Simulation summary

HSEsol predicts that the (110) surface of Ta$_3$W$_2$Ru (P4/mmm) (t$_{film}$ = 9.0 Å) has a work function φ of 4.83 eV.
N12 predicts that FePd8CuNi (Cm) has a magnetization M of 0.55 μB per atom.
MEAM (force field) predicts that CoPt$_5$ (P-62m) has a volume per atom of 14.6 A^3/atom.
LDA gives the (11-20) surface of NiAgCu$_2$ (R3m) (t$_{film}$ = 7.9 Å) a magnetization M of 0.07 μB per atom.
optB88-vdW gives the (101) surface of Sc5Pt4Zn (P4/mmm) (13.0 Å film) a work function φ of 3.35 eV.
HISS gives Te substituting for Se in MgPbSSe (P2/m) (1 in 8) a calculated largest spacing between adjacent energy levels near the Fermi level of 1.510 eV and a calculated E$_{gap}$ (HOMO-LUMO) of 1.510 eV.
r²SCAN predicts that a (0001) film of TaNb2Co9 (about 12 Å thick (on the ordered crystal's own axes), with Pt for the outermost Co) has a magnetization M of 0.28 μB per atom.
r²SCAN+D3(BJ) predicts that a neutral vacancy on the Zr sublattice in Sc$_4$ZrCu$_5$ (P4/mmm) (supercell size: 40 atoms, reference: pure elements) (remark: doubtful: it includes the strain energy of another functional's geometry) has a formation energy E$_f$ of 2.46 eV.
r²SCAN gives a neutral W interstitial in TaWMoP$_3$ (R3) (supercell size: 24 atoms, reference: pure elements) a formation energy E$_f$ of 8.24 eV.
r²SCAN gives a (11-20)-oriented film of titanium(III) oxide (about 8 Å thick, with sulfur in place of the outermost oxygen) a work function φ of 5.08 eV.
HSE06 predicts that the (001) surface of ScTiNi (Pnma) (t$_{film}$ = 14.7 Å) has a calculated band gap E$_g$ of 0.00 eV.
HSE06 predicts that Ge at the Si position in Ba$_2$PtSi (Amm2) (sublattice concentration 1/8) has a substitution energy of -0.18 eV.
r²SCAN predicts that Zr substituting for Mg (3-fold site) in Mg3BN3 (P63/mmc) (1 in 18) has a lattice parameter a of 3.615 Å, a c of 15.50 Å, an avg. dopant–NN distance (3 neighbors) of 2.090 Å and a change in average atomic volume of 1.304 %.
mBEEF predicts that a neutral P vacancy (site 1 of 3) in Al6P3AsSb2 (Pm) (24-atom cell) has a calculated E$_{gap}$ (HOMO-LUMO) of 0.000 eV.
PBEsol+DMFT gives Hf substituting for Ni in NiO (R-3m) (1 in 14) a largest long-lived d-shell local moment in the paramagnetic state of 1.888 μB and a maximum short-time (τ = 0) d-shell moment of 1.917 μB.
LDA gives Bi at the Sn position in a sheet of TiNiSnS$_3$ (sublattice concentration 1/6) a near-Fermi-level density of states (DOS, window half-width ≈ 0.4 eV) of 0.416 states/eV per atom.
r²SCAN gives Pd$_4$NiPt$_4$ (I4/mmm) a magnetization M of 0.46 μB per atom.
SOGGA11 gives IrRhAl$_6$ (C2/m) a near-Fermi-level density of states (DOS, window half-width ≈ 0.4 eV) of 0.213 states/eV per atom and a ΔE$_{mix}$ vs. P63/mmc IrAl$_3$ and P63/mmc RhAl$_3$ of 2.361 meV atom⁻¹.
HSE06 gives a neutral Sn antisite on the As site in LiSnAs (R-3m) (supercell size: 24 atoms, reference: pure elements) (remark: doubtful: it includes the strain energy of another functional's geometry) a formation energy E$_f$ of 1.06 eV.
LDA gives the (110) surface of Ta2Ru3 (I4/mmm) (8.9 Å film) (remark: doubtful: it includes the strain energy of another functional's geometry) a surface energy of 2.92 J/m2.
r²SCAN gives Sc6Co3As2P (C2) a volume per atom of 17.0 A^3/atom.
r²SCAN predicts that In at the Sn position (site 2 of 2) in Pb$_3$Sn$_3$Se$_2$Te$_4$ (C2/m) (16.7% In-doped) (remark: doubtful: the cells may differ in a second way, such as a distortion that only some of them made, so their differences needn't come from the stated change) has a lattice parameter a of 19.57 Å, a unit-cell edge length b of 4.522 Å, a c of 8.966 Å, an avg. dopant–NN distance (6 neighbors) of 3.142 Å and a change in average atomic volume of 0.867 %.
HSE12 gives the (100) surface of LaAg2Sn2 (I4/mmm) (4.5 Å film) (remark: doubtful: it includes the strain energy of another functional's geometry) a surface energy of 0.97 J/m2.
PBEsol gives a neutral Li antisite on the Si site in Li$_2$BaSiTe$_4$ (I-42m) (32-atom supercell) (remark: doubtful: the moment doesn't fit the electron count, so bands are partly filled on this k-mesh) a calculated largest spacing between adjacent energy levels near the Fermi level of 0.851 eV and a calculated E$_{gap}$ (HOMO-LUMO) of 0.000 eV.